Formula; Case; Method; Result
gas-phase oxidative addition of SiH2Cl2 to Ir(CH2CHCH2)(CO)3 to form IrH(CH2CHCH2)(SiHCl2)(CO)3; -; ωB97X-D3(BJ); "Hirshfeld charge on the Ir in the first reactant 0.07 e; Si-H distance (reacting bond in the second reactant) 1.47 Å; Si-H Mayer bond order (reacting bond in the second reactant) 0.94; Hirshfeld charge on the Si in the second reactant 0.35 e"
gas-phase oxidative addition Ir(EtCp) + GeH4 → IrH(EtCp)(GeH3); -; ωB97X-D3(BJ); "Hirshfeld charge on the Ir in the first reactant 0.04 e; Ge-H distance (reacting bond in the second reactant) 1.53 Å; Ge-H Mayer bond order (reacting bond in the second reactant) 0.96; Hirshfeld charge on the Ge in the second reactant 0.24 e"
gas-phase oxidative addition Ir(EtCp) + Cl2 → Ir(EtCp)Cl2; -; ωB97X-D3(BJ); "Hirshfeld charge on the Ir in the first reactant 0.04 e; Cl-Cl distance (reacting bond in the second reactant) 1.98 Å; Cl-Cl Mayer bond order (reacting bond in the second reactant) 1.10; Hirshfeld charge on the Cl at the reaction site in the second reactant 0 e"
gas-phase OA reaction Ir(C2H4)(acac) + HI → IrH(C2H4)(acac)I; acac: acetylacetonate; ωB97X-D3(BJ); "Hirshfeld charge on the Ir in the first reactant 0.18 e; I-H distance (reacting bond in the second reactant) 1.61 Å; I-H Mayer bond order (reacting bond in the second reactant) 0.99; Hirshfeld charge on the I in the second reactant -0.06 e"